With a fit to the RPA's screening (on r2SCAN's bands), we obtain for Th2SrBaN4 (space group P-6m2, no. 187) an inverse range of the screening of 1.36 Å⁻¹.
Calculations on CaBr2O4 (space group C2/m, no. 12) with DD-r2SCANH with spin-orbit coupling yield an excess of the least direct gap over the band gap by DD-r2SCANH of 0.06 eV.
Calculations on rubidium tantalate (RbTaO3) (space group R-3, no. 148) with r²SCAN (remark: without LO-TO splitting) yield a highest zone-center phonon of 785 cm⁻¹.
With r2SCAN+rVV10, we obtain for Pt7Pr5Sr2 (space group Cmcm, no. 63) a volume of 24.6 Å³ per atom.
Calculations on CrInRb2I6 (space group P-1, no. 2) with HSE yield a calculated band gap of 0.95 eV.
Calculations on Bi2Ta3S6 (space group P-62m) with r2SCAN, from the Fermi surface yield a mean plasma frequency of 2.56 eV.
With HSE, we obtain for Ba3Br4Cl4 (space group C2/m, no. 12) a calculated least direct gap of 3.21 eV.
With r²SCAN, we obtain for AlMgAc4Si6 (space group P6_3/mmc, no. 194) a magnetic moment of 0.00 μB per atom.
With r²SCAN, we obtain for Sc2Sr3O5I2 (space group Cmcm, no. 63) an electron mass in the lightest direction of 0.58 mₑ, a density-of-states mass of the electrons of 1.46 mₑ, an electrons' distance to the next band at their edge of 0.23 eV, an electrons' least distance to the next band, among the states near their edge of 0.12 eV, a distance from the electrons' edge to the other spin's of 0.00 eV and a hole mass in the lightest direction of 0.83 mₑ.
Calculations on LiCrF4 (space group Cmmm) with harmonic phonons (r2SCAN+U, with PBEsol+U's Born charges) yield a lowest optical phonon at Γ (negative if imaginary) by r2SCAN+U of 70 cm⁻¹, a highest phonon at Γ without the LO shift by r2SCAN+U of 568 cm⁻¹, a lowest phonon among the waves that double the cell (negative if imaginary) by r2SCAN+U of 77 cm⁻¹, a most imaginary phonon (negative, or 0 if there is none) by r2SCAN+U of 0 cm⁻¹, a top of the phonon spectrum by r2SCAN+U of 698 cm⁻¹ and a mean phonon frequency by r2SCAN+U of 330 cm⁻¹.
With r²SCAN, we obtain for InLa3S6 (space group Pnn2, no. 34) a static dielectric constant of 19.4.
Calculations on PdAgCsBr6 (space group F-43m, no. 216) with r2SCAN+rVV10 yield a magnetic moment of 0.00 μB per atom.